Compound; System; Theory; Remark; Result
MgZnO2 (Pmc2₁) containing 6.6×10²⁰ cm⁻³ Mo dopants on Zn sites (Mo occupancy of 3.12% of the Zn sites); ordered alloy, periodic array of neutral dopants, at the undoped r2SCAN lattice, site symmetry 1, no spin-orbit coupling; TASK on r2SCAN geometries; "not checked against measurements; another form is close in energy, and other methods may prefer it; its carriers are neither clearly free nor bound"; "calculated mean energy of the lowest majority-spin impurity band in the gap (above the valence band edge) 2.32 eV; calculated bottom of the lowest majority-spin impurity band in the gap (above the valence band edge) 2.32 eV; calculated top of the lowest majority-spin impurity band in the gap (above the valence band edge) 2.32 eV; filling of the lowest majority-spin impurity band in the gap 100 %; share on Mo of the lowest majority-spin impurity band in the gap 80 %; share on Mo's neighbors of the lowest majority-spin impurity band in the gap 14 %"
2H-MoSe2 (P63/mmc) with Mn on 4.17% of the Mo sites (6.7×10²⁰ cm⁻³); bulk layered crystal, periodic array of neutral dopants, at the undoped r2SCAN+rVV10 lattice, site symmetry mm2, no spin-orbit coupling; LAK on r2SCAN+rVV10 geometries; "not checked against measurements; another form is close in energy, and other methods may prefer it; the valence band edge is ill-defined"; "calculated mean energy of the lowest majority-spin impurity band in the gap (above the valence band edge) 0.16 eV; calculated bottom of the lowest majority-spin impurity band in the gap (above the valence band edge) 0.09 eV; calculated top of the lowest majority-spin impurity band in the gap (above the valence band edge) 0.19 eV; filling of the lowest majority-spin impurity band in the gap 100 %; share on Mn of the lowest majority-spin impurity band in the gap 9 %; share on Mn's neighbors of the lowest majority-spin impurity band in the gap 13 %"
InGaZnO4 (space group R3m) doped with 1.4×10²¹ cm⁻³ Mn on 11.1% of the In sites; Ga and Zn ordered into separate layers, periodic impurities in the neutral charge state, lattice vectors from r2SCAN before doping, SOC off; TASK on r2SCAN geometries; not checked against measurements; "calculated mean energy of the lowest majority-spin impurity band in the gap (above the valence band edge) 0.89 eV; calculated bottom of the lowest majority-spin impurity band in the gap (above the valence band edge) 0.84 eV; calculated top of the lowest majority-spin impurity band in the gap (above the valence band edge) 0.93 eV; filling of the lowest majority-spin impurity band in the gap 100 %; share on Mn of the lowest majority-spin impurity band in the gap 50 %; share on Mn's neighbors of the lowest majority-spin impurity band in the gap 39 %"
Si-site-doped SiGe (F-43m) with 3.7×10²⁰ Mn atoms per cm³ (1.56% of that sublattice); ordered alloy, periodically repeated neutral dopants, lattice constants fixed at the undoped r2SCAN values, no SOC; LAK on r2SCAN geometries; "not checked against measurements; the valence band edge is ill-defined"; "calculated mean energy of the lowest majority-spin impurity band in the gap (above the valence band edge) 0.08 eV; calculated bottom of the lowest majority-spin impurity band in the gap (above the valence band edge) -0.10 eV; calculated top of the lowest majority-spin impurity band in the gap (above the valence band edge) 0.61 eV; filling of the lowest majority-spin impurity band in the gap 95 %; share on Mn of the lowest majority-spin impurity band in the gap 26 %; share on Mn's neighbors of the lowest majority-spin impurity band in the gap 33 %"